First-principles data

formula	symmetry	method	enthalpy of formation [eV atom⁻¹]
Sb4SeTe5	C2/m	r2SCAN+D4	-0.2